Computed values

Task: estimate the PET-OMAD-S (machine-learned potential) result for V_Mg (q = 0) in MgLa2YO (P4/mmm) (40-atom supercell, elemental reference states).
Answer: formation energy 1.64 eV

Task: estimate the HSE06 result for a neutral La-on-In antisite (site 1 of 2) in CsLaIn2Br6 (R3) (40-atom cell, from the pure elements) (remark: doubtful: it includes the strain energy of another functional's geometry).
Answer: formation energy -0.75 eV

Q: What does LDA give for As_Sb (q = 0) (next to 1 Al and 3 Ga) in Ga5Al2As3Sb4 (Imm2) (28-atom supercell, elemental reference states) (remark: doubtful: it includes the strain energy of another functional's geometry)?
A: The formation energy is -0.29 eV.

Q: What does MACE-MPA-0+D3(BJ) (machine-learned potential) give for Cu_i (q = 0) in ScBi3Sb2Te9 (P3m1) (45-atom supercell, elemental reference states)?
A: The formation energy is 0.28 eV.

Q: What does MS0 give for V_Sr (q = 0) in a sheet of SrO4Cl2 (28-atom supercell, elemental reference states)?
A: The formation energy is 9.08 eV.

Task: estimate the r2SCAN result for V_Si (q = 0) (site 2 of 2) in ordered Sn0.5Si1.5GeC (C2) (32-atom supercell, elemental reference states).
Answer: formation energy 3.10 eV

Task: estimate the PET-OMat-S (machine-learned potential) result for N_i (q = 0) in Yb4As3 (I-43d) (As-rich environment, 28 atoms per supercell).
Answer: formation energy -0.61 eV

Task: estimate the rev-vdW-DF2 result for H_i (q = 0) in Ta3Mo5 (Im-3m) (Ta-rich environment, 32 atoms per supercell) (remark: doubtful: it includes the strain energy of another functional's geometry).
Answer: formation energy 0.12 eV

Task: estimate the r2SCAN result for V_Cl (q = 0) (next to 1 Fr and 5 Tl) in FrTl2Cl3 (I4/mmm) (30-atom supercell, elemental reference states).
Answer: formation energy 3.51 eV

Q: What does SCAN+rVV10 give for V_Pd (q = 0) (next to 8 Pd and 4 Y) in CaYPd6 (P4/mmm) (32-atom supercell, elemental reference states) (remark: doubtful: it includes the strain energy of another functional's geometry)?
A: The formation energy is 1.52 eV.

Task: estimate the HSE06 result for H_i (q = 0) in Rh3Bi2S2 (I2_13) (28-atom supercell, elemental reference states) (remark: doubtful: it includes the strain energy of another functional's geometry).
Answer: formation energy 0.03 eV

Q: What does SCAN give for a neutral Ti vacancy in Al4Ti2C5 (R-3m) (33-atom cell, from the pure elements) (remark: doubtful: it includes the strain energy of another functional's geometry)?
A: The formation energy is 8.12 eV.

Task: estimate the PBEsol result for V_Mg (q = 0) in MgZn2Se3 (I-4m2) (30-atom supercell, elemental reference states).
Answer: formation energy 4.54 eV

Q: What does MACE-MPA-0 (machine-learned potential) give for Co_Ge (q = 0) in Y2Co3Ge (P6_3/mmc) (36-atom supercell, elemental reference states)?
A: The formation energy is 1.44 eV.

Task: estimate the r2SCAN result for O_i (q = 0) in Bi2InO4F (C2/m) (24-atom supercell, elemental reference states).
Answer: formation energy 1.97 eV

Q: What does PET-OMat-S+D3(BJ) (machine-learned potential) give for Zr_i (q = 0) in ordered Hf0.8Zr0.2S0.4Se1.6 (P3m1) (45-atom supercell, elemental reference states)?
A: The formation energy is -1.55 eV.

Task: estimate the r2SCAN+D3(BJ)-ATM result for a neutral Ir vacancy (12-fold site) in MgIr2 (P63/mmc) (36-atom cell, Ir-rich).
Answer: formation energy 1.27 eV

Q: What does HSE06 give for N_i (q = 0) in Au3In (Pm-3m) (Au-rich environment, 32 atoms per supercell) (remark: doubtful: it includes the strain energy of another functional's geometry)?
A: The formation energy is 3.46 eV.

Task: estimate the PBEsol result for a neutral H interstitial in Y6Al2N (Fm-3m) (36-atom cell, from the pure elements).
Answer: formation energy -1.06 eV

Q: What does r2SCAN give for Si_Ge (q = 0) (site 8 of 9) in SnGe9Si2 (Cm) (36-atom supercell, elemental reference states)?
A: The formation energy is 0.04 eV.

Q: What does optB88-vdW give for S_Ag (q = 0) in RbAgZnS2 (Cmme) (40-atom supercell, elemental reference states) (remark: doubtful: it includes the strain energy of another functional's geometry)?
A: The formation energy is 0.66 eV.

Q: What does PBEsol give for V_Ta (q = 0) (next to 8 Fe) in Ta4CrFe3 (P4/mmm) (32-atom supercell, elemental reference states)?
A: The formation energy is 2.79 eV.

Task: estimate the PBEsol result for a neutral Ba vacancy (site 1 of 2) in Ba3ScNb2O9 (P-3m1) (30-atom cell, from the pure elements).
Answer: formation energy 3.78 eV

Q: What does r2SCAN+rVV10 give for V_Ge (q = 0) (site 4 of 6) in SnGe6Se3Te4 (Cm) (42-atom supercell, elemental reference states) (remark: doubtful)?
A: The formation energy is 0.32 eV.

Q: What does HSE06 give for V_Pt (q = 0) (next to 7 Ni and 5 Pt) in Pt7Ni5 (P2/m) (Pt-rich environment, 24 atoms per supercell) (remark: doubtful: it includes the strain energy of another functional's geometry)?
A: The formation energy is 1.63 eV.

Q: What does PBEsol give for v_F (q = 0) in NaSrVF6 (P312) (27-atom supercell, elemental reference states)?
A: The formation energy is 5.52 eV.

Task: estimate the optPBE-vdW result for V_O (q = 0) (next to 2 In and 1 Sb) in MoIn2SbO8 (Cmmm) (24-atom supercell, elemental reference states) (remark: not the ground state; doubtful: it includes the strain energy of another functional's geometry).
Answer: formation energy 3.02 eV

Q: What does MACE-MPA-0 (machine-learned potential) give for Ge_Ni (q = 0) in Sr3Ni4Ge4 (I-43m) (33-atom supercell, elemental reference states)?
A: The formation energy is 0.98 eV.

Q: What does PBEsol give for H_i (q = 0) in neptunium diboride (NpB2) (P6/mmm) (B-rich environment, 24 atoms per supercell)?
A: The formation energy is 0.53 eV.

Q: What does HSE06 give for a neutral La vacancy in La3FeAl3Si2 (P31m) (27-atom cell, from the pure elements) (remark: doubtful: it includes the strain energy of another functional's geometry)?
A: The formation energy is -0.17 eV.

Q: What does PET-OMat-S (machine-learned potential) give for V_Rh (q = 0) in Y6RhZn (C2/m) (32-atom supercell, elemental reference states)?
A: The formation energy is 2.07 eV.

Task: estimate the optB88-vdW result for V_Zn (q = 0) in H2ZnSO5 (C2/c) (36-atom supercell, elemental reference states) (remark: doubtful: it includes the strain energy of another functional's geometry).
Answer: formation energy 6.87 eV